Q: What does r2SCAN+rVV10 give for Li3MgMn2N3 (Imm2)?
A: The V/N is 10 Å³ per atom.

Task: estimate the DFT (PBE) result for BaO4SiZn (No. 173).
Answer: theoretical minimum direct band gap 3.66 eV

Q: What does r2SCAN+rVV10 give for F4Fe2NiO2 (No. 12)?
A: The mass per unit volume is 4.78 g/cm^3, the signed distance to the hull of all other phases (positive above) is 102 meV/atom and the E_coh is 4.75 eV/atom.

Task: estimate the DFT (r2SCAN) result for NaReH8 (Amm2).
Answer: mass per unit volume 4.06 g/cm^3 and E_coh 2.78 eV/atom

Q: What does r2SCAN+rVV10 give for RbRuCl6 (C2/c)?
A: The V/N is 25 Å³ per atom.

Task: estimate the r2SCANh result for CuLa3S7Sn (No. 173).
Answer: formation enthalpy -1.8 eV/atom

Task: estimate the DFT (r2SCAN) result for BaGaSiH (P3m1).
Answer: r2SCAN high-frequency relative permittivity 13.62

Q: What does r2SCAN+rVV10 give for CoO3Te (No. 62)?
A: The maximum altermagnetic splitting ΔE_max is 0.12 eV, the avg. altermagnetic splitting ΔE_avg is 0.019 eV and the energy of the lowest non-altermagnetic order relative to the lowest altermagnetic order is 0.6 meV per magnetic atom.